Simulation summary

Q: What does r²SCAN give for Mn2CoAu in P4/nmm?
A: The formation energy per atom is -0.22 eV atom⁻¹.

Task: estimate the r²SCAN result for InAlO3 in C2/m.
Answer: formation energy per atom -2.54 eV atom⁻¹

Q: What does r²SCAN+rVV10 give for SnMgTe2 in R-3m?
A: The formation energy per atom is -0.60 eV atom⁻¹.

Task: estimate the r²SCAN result for ScMo3 in Fm-3m.
Answer: formation energy per atom 0.16 eV atom⁻¹

Task: estimate the r²SCAN result for scheelite LuNbO4 in I41/a.
Answer: formation energy per atom -3.42 eV atom⁻¹

Experiment gives CaHfO3 (Pnma) a formation enthalpy of -433 kcal/mol (298 K).
Q: What does r²SCAN give for calcium hafnate in Cmcm?
A: The formation energy per atom is -3.59 eV atom⁻¹.

Task: estimate the r²SCAN+rVV10 result for VAg2CsSeS3 in Pna21.
Answer: formation energy per atom -0.79 eV atom⁻¹

Q: What does r²SCAN give for TiAlLaBaO6 in F-43m?
A: The formation energy per atom is -3.46 eV atom⁻¹.

Task: estimate the r²SCAN+rVV10 result for ordered GaSb0.2As0.8 in P21.
Answer: formation energy per atom -0.37 eV atom⁻¹

Q: What does r²SCAN give for Ni5TlGa2 in I4/mmm?
A: The formation energy per atom is -0.11 eV atom⁻¹.

Task: estimate the r²SCAN result for ordered LaY2Ni2CuSi5Se0.25S0.75 in Fmm2.
Answer: formation energy per atom -0.99 eV atom⁻¹

Task: estimate the r²SCAN result for Ti2ON in R-3m.
Answer: formation energy per atom -2.33 eV atom⁻¹